DFT results

Within LAK on r²SCAN geometries, an In atom (with a share of the trapped electrons; neighbours O at 2.10, 2.10, 2.19 and 2.21 Å; nearest metal In at 2.78 Å; 2.6 Å from the defect) at an O vacancy holding one H (charge -1; as H on metal; the missing O was bonded to 3 In and 1 Zn; nearest metals Zn at 1.9 Å, In at 2.2 Å, In at 2.6 Å, In at 3.1 Å and Zn at 3.7 Å) in amorphous InGaZnO_x (In/Ga/Zn molar ratio 1/1/2) (remark: such values missed their lab check, which had only other elements; a learned potential made the glass; metals trap two of the electrons, and in HSE06 such forms are almost never as stable as charge +1; includes a lasting rearrangement of the glass) is found to have a nuclear quadrupole interaction constant C_Q(¹¹⁵In) of 196 MHz and an EFG asymmetry parameter η of 0.26.
Within HSE06 on r²SCAN geometries, an In atom (bonded to 6 O; 3.66 Å from the defect) at interstitial H (charge +1; as a hydroxyl; nearest metals In at 2.5 Å, In at 2.6 Å, In at 2.7 Å, In at 2.8 Å and In at 3.0 Å) in amorphous In$_{2}$O$_{3}$ (remark: such values missed their lab check, which had only other elements; a learned potential made the glass; the sign means little, as η is near 1) is found to have a nuclear quadrupole interaction constant C_Q(¹¹⁵In) of -170 MHz.
An In atom (bonded to 6 O at 2.09 to 2.41 Å) in amorphous ternary oxide containing indium and zinc in a mole ratio of 2 to 1 (pristine structure from quench run 2) was studied in LAK on r²SCAN geometries (remark: such values missed their lab check, which had only other elements; a learned potential made the glass), where its nuclear quadrupole interaction constant C_Q(¹¹⁵In) equals -304 MHz.
Within r²SCAN, an In atom (bonded to 6 O; 3.34 Å from the defect) at interstitial H (charge +1; as a hydroxyl; nearest metals Zn at 2.5 Å, In at 2.6 Å, Ga at 2.6 Å, In at 3.3 Å and Ga at 3.4 Å) in amorphous InGaZnO_x (In/Ga/Zn molar ratio 4/2/3) (remark: such values missed their lab check, which had only other elements; a learned potential made the glass; includes a lasting rearrangement of the glass) is found to have a nuclear quadrupole interaction constant C_Q(¹¹⁵In) of -207 MHz and an EFG asymmetry parameter η of 0.77.
An In atom (bonded to 5 O; to 6 O without the defect; 2.52 Å from the defect) at an O vacancy holding two H (charge +2; as one H on metal and a hydroxyl; the missing O was bonded to 2 In, 1 Ga and 1 Zn; nearest metals Ga at 2.0 Å, In at 2.2 Å, Zn at 2.5 Å, In at 2.5 Å and Zn at 3.2 Å) in amorphous InGaZnO$_{4}$ was studied in LAK on r²SCAN geometries (remark: such values missed their lab check, which had only other elements; a learned potential made the glass), where its nuclear quadrupole interaction constant C_Q(¹¹⁵In) equals 242 MHz.
An In atom (bonded to 6 O at 2.12 to 2.35 Å) in amorphous InGaZnO_x (In/Ga/Zn molar ratio 3/1/2) (pristine structure from quench run 3) was studied in LAK on r²SCAN geometries (remark: such values missed their lab check, which had only other elements; a learned potential made the glass), where its nuclear quadrupole interaction constant C_Q(¹¹⁵In) equals -149 MHz.
Within LAK on r²SCAN geometries, an In atom (bonded to 5 O; to 6 O without the defect; 2.33 Å from the defect) at an O vacancy (charge +2; the missing O was bonded to 2 In and 2 Zn; nearest metals In at 2.2 Å, In at 2.3 Å, Zn at 2.4 Å, Zn at 2.8 Å and Zn at 3.0 Å) in amorphous InGaZnO_x (In/Ga/Zn molar ratio 3/1/1) (remark: such values missed their lab check, which had only other elements; a learned potential made the glass) is found to have a nuclear quadrupole interaction constant C_Q(¹¹⁵In) of 220 MHz.
An In atom (bonded to 6 O at 2.11 to 2.28 Å) in amorphous In-Zn oxide (In:Zn = 1:1) (defect-free, quenched sample 3) was studied in HSE06 on r²SCAN geometries (remark: such values missed their lab check, which had only other elements; a learned potential made the glass), where its nuclear quadrupole interaction constant C_Q(¹¹⁵In) equals 163 MHz.
Within LAK on r²SCAN geometries, an In atom (bonded to 6 O; 2.56 Å from the defect) at an O vacancy (charge +2; the missing O was bonded to 4 In and 1 Ga; nearest metals Ga at 2.2 Å, In at 2.2 Å, In at 2.4 Å, In at 2.5 Å and In at 2.6 Å) in amorphous In-Ga oxide (In:Ga = 3:1) (remark: such values missed their lab check, which had only other elements; a learned potential made the glass; includes a lasting rearrangement of the glass) is found to have a nuclear quadrupole interaction constant C_Q(¹¹⁵In) of -201 MHz.
Within r²SCAN, an In atom (bonded to 6 O; 2.67 Å from the defect) at interstitial H (charge -1; as a hydroxyl; nearest metals Ga at 2.3 Å, In at 2.6 Å, In at 2.7 Å, Ga at 2.7 Å and In at 2.9 Å) in amorphous In-Ga-Zn oxide (In:Ga:Zn = 2:2:1) (remark: such values missed their lab check, which had only other elements; a learned potential made the glass; the structure isn't a minimum in HSE06; metals trap two of the electrons, and in HSE06 such forms are almost never as stable as charge +1) is found to have a nuclear quadrupole interaction constant C_Q(¹¹⁵In) of 272 MHz and an EFG asymmetry parameter η of 0.65.
Within LAK on r²SCAN geometries, an In atom (bonded to 6 O at 2.14 to 2.35 Å) in amorphous ternary oxide containing indium and gallium in a mole ratio of 2 to 1 (pristine structure from quench run 2) (remark: such values missed their lab check, which had only other elements; a learned potential made the glass) is found to have a nuclear quadrupole interaction constant C_Q(¹¹⁵In) of 238 MHz.
An In atom (bonded to 4 O and 1 H; to 5 O without the defect; 1.83 Å from the defect) at an O vacancy holding one H (charge -1; as H on metal; the missing O was bonded to 2 In, 1 Ga and 1 Zn; nearest metals Ga at 1.8 Å, In at 1.9 Å, Zn at 2.6 Å, In at 3.0 Å and Ga at 3.6 Å) in amorphous InGaZnO_x (In/Ga/Zn molar ratio 1/3/2) was studied in HSE06 on r²SCAN geometries (remark: such values missed their lab check, which had only other elements; a learned potential made the glass; it may ionize in a larger cell; metals trap two of the electrons, and in HSE06 such forms are almost never as stable as charge +1), where its nuclear quadrupole interaction constant C_Q(¹¹⁵In) equals 191 MHz.
Within r²SCAN, an In atom (bonded to 4 O and 1 H; to 6 O without the defect; 2.00 Å from the defect) at an O vacancy holding two H (charge 0; as two H on metals; the missing O was bonded to 1 In and 2 Ga; nearest metals Ga at 1.9 Å, In at 2.4 Å, In at 3.1 Å, Ga at 3.3 Å and Ga at 3.4 Å) in amorphous ternary oxide containing indium and gallium in a mole ratio of 1 to 2 (remark: such values missed their lab check, which had only other elements; a learned potential made the glass; includes a lasting rearrangement of the glass) is found to have a nuclear quadrupole interaction constant C_Q(¹¹⁵In) of -315 MHz and an EFG asymmetry parameter η of 0.36.
An In atom (bonded to 5 O and 1 H; to 6 O without the defect; 2.30 Å from the defect) at an O vacancy holding one H (charge +1; as H on metal; the missing O was bonded to 4 In; nearest metals In at 2.0 Å, In at 2.3 Å, In at 2.6 Å, In at 2.6 Å and In at 3.5 Å) in amorphous InGaZnO_x (In/Ga/Zn molar ratio 4/1/1) was studied in HSE06 on r²SCAN geometries (remark: such values missed their lab check, which had only other elements; a learned potential made the glass), where its nuclear quadrupole interaction constant C_Q(¹¹⁵In) equals 126 MHz.
Within LAK on r²SCAN geometries, an In atom (bonded to 5 O; 3.94 Å from the defect) at an O vacancy holding two H (charge +2; as one H on metal and a hydroxyl; the missing O was bonded to 1 In and 3 Ga; nearest metals Ga at 1.9 Å, Ga at 2.2 Å, Ga at 2.3 Å, In at 2.5 Å and Ga at 3.6 Å) in amorphous ternary oxide containing indium and gallium in a mole ratio of 1 to 5 (remark: such values missed their lab check, which had only other elements; a learned potential made the glass) is found to have a nuclear quadrupole interaction constant C_Q(¹¹⁵In) of 320 MHz.
Within LAK on r²SCAN geometries, an In atom (bonded to 6 O at 2.10 to 2.50 Å) in amorphous ternary oxide containing indium and zinc in a mole ratio of 5 to 1 (pristine structure from quench run 1) (remark: such values missed their lab check, which had only other elements; a learned potential made the glass) is found to have a nuclear quadrupole interaction constant C_Q(¹¹⁵In) of 139 MHz.
An In atom (bonded to 5 O; to 6 O without the defect; 2.49 Å from the defect) at an O vacancy holding one H (charge -1; as H on metal; the missing O was bonded to 2 In and 2 Zn; nearest metals In at 1.6 Å, In at 1.9 Å, In at 2.5 Å, Zn at 2.5 Å and Zn at 2.8 Å) in amorphous In-Ga-Zn oxide (In:Ga:Zn = 5:1:6) was studied in LAK on r²SCAN geometries (remark: such values missed their lab check, which had only other elements; a learned potential made the glass; it may ionize in a larger cell; metals trap two of the electrons, and in HSE06 such forms are almost never as stable as charge +1; includes a lasting rearrangement of the glass; the sign means little, as η is near 1), where its nuclear quadrupole interaction constant C_Q(¹¹⁵In) equals 134 MHz.
Within r²SCAN with semicore states, an In atom (bonded to 6 O at 2.10 to 2.40 Å) in amorphous In-Ga-Zn oxide (In:Ga:Zn = 2:1:1) (defect-free, quenched sample 4) (remark: such values missed their lab check, which had only other elements; a learned potential made the glass) is found to have a nuclear quadrupole interaction constant C_Q(¹¹⁵In) of -82 MHz.
An In atom (bonded to 5 O at 2.10 to 2.29 Å) in amorphous In-Ga oxide (In:Ga = 1:1) (defect-free, quenched sample 3) was studied in HSE06 on r²SCAN geometries (remark: such values missed their lab check, which had only other elements; a learned potential made the glass), where its nuclear quadrupole interaction constant C_Q(¹¹⁵In) equals 421 MHz.
Within r²SCAN, an In atom (bonded to 6 O and 1 H; to 5 O without the defect; 2.06 Å from the defect) at interstitial H (charge -1; as H on metal; nearest metals In at 1.9 Å, In at 2.1 Å, Ga at 2.2 Å, Zn at 3.0 Å and Zn at 3.1 Å) in amorphous InGaZnO_x (In/Ga/Zn molar ratio 5/1/3) (remark: such values missed their lab check, which had only other elements; a learned potential made the glass; usually not the lowest form at this charge) is found to have a nuclear quadrupole interaction constant C_Q(¹¹⁵In) of -162 MHz and an EFG asymmetry parameter η of 0.86.
Within LAK on r²SCAN geometries, an In atom (bonded to 5 O; 3.66 Å from the defect) at an O vacancy holding two H (charge 0; as two H on metals; the missing O was bonded to 1 In and 3 Zn; nearest metals Zn at 2.1 Å, Zn at 2.1 Å, Zn at 2.3 Å, In at 2.3 Å and Zn at 3.2 Å) in amorphous In-Zn oxide (In:Zn = 1:3) (remark: such values missed their lab check, which had only other elements; a learned potential made the glass; the sign means little, as η is near 1) is found to have a nuclear quadrupole interaction constant C_Q(¹¹⁵In) of -162 MHz.
An In atom (bonded to 6 O; to 5 O without the defect; 2.45 Å from the defect) at interstitial H (charge +1; as a hydroxyl; nearest metals In at 2.4 Å, In at 2.6 Å, Ga at 2.6 Å, Ga at 2.6 Å and Zn at 2.7 Å) in amorphous InGaZnO_x (In/Ga/Zn molar ratio 3/2/1) was studied in r²SCAN (remark: such values missed their lab check, which had only other elements; a learned potential made the glass), where its nuclear quadrupole interaction constant C_Q(¹¹⁵In) equals -234 MHz and its EFG asymmetry parameter η equals 0.20.
An In atom (bonded to 6 O; 3.97 Å from the defect) at interstitial H (charge -1; as a hydroxyl; nearest metals In at 2.4 Å, In at 2.5 Å, In at 2.6 Å, In at 2.9 Å and In at 3.1 Å) in amorphous InGaZnO_x (In/Ga/Zn molar ratio 10/1/1) was studied in r²SCAN (remark: such values missed their lab check, which had only other elements; a learned potential made the glass; it may ionize in a larger cell; metals trap two of the electrons, and in HSE06 such forms are almost never as stable as charge +1), where its nuclear quadrupole interaction constant C_Q(¹¹⁵In) equals -177 MHz and its EFG asymmetry parameter η equals 0.87.
Within LAK on r²SCAN geometries, an In atom (with a share of the trapped electrons; neighbours O at 2.16, 2.17, 2.21 and 2.25 Å; nearest metal Zn at 2.62 Å; 2.85 Å from the defect) at interstitial H (charge -1; as a hydroxyl; nearest metals Zn at 2.4 Å, Zn at 2.4 Å, Zn at 2.6 Å, In at 2.9 Å and In at 3.0 Å) in amorphous InGaZnO_x (In/Ga/Zn molar ratio 2/1/2) (remark: such values missed their lab check, which had only other elements; a learned potential made the glass; it may ionize in a larger cell; metals trap two of the electrons, and in HSE06 such forms are almost never as stable as charge +1; includes a lasting rearrangement of the glass) is found to have a nuclear quadrupole interaction constant C_Q(¹¹⁵In) of -215 MHz and an EFG asymmetry parameter η of 0.51.
An In atom (bonded to 5 O; 3.64 Å from the defect) at an O vacancy (charge +2; the missing O was bonded to 1 Ga and 3 Zn; nearest metals Zn at 1.8 Å, Zn at 2.3 Å, Zn at 2.3 Å, Ga at 2.3 Å and Ga at 3.2 Å) in amorphous InGaZnO_x (In/Ga/Zn molar ratio 1/1/4) was studied in HSE06 on r²SCAN geometries (remark: such values missed their lab check, which had only other elements; a learned potential made the glass; includes a lasting rearrangement of the glass), where its nuclear quadrupole interaction constant C_Q(¹¹⁵In) equals 215 MHz.